First-principles data

dielectric-dependent PBE0 run on a-Hf₀.₉Tm₀.₁O₁.₉₅ on 4H-SiC (remark: a learned potential made the glass; 4f levels left out) finished: calculated electronic band gap of the insulating layer = 6.124 eV
r2SCAN run on CaCd on a-SiO₂ (remark: a learned potential made the glass) finished: gate electrode EWF = 3.021 eV, work function of the separated electrode = 2.726 eV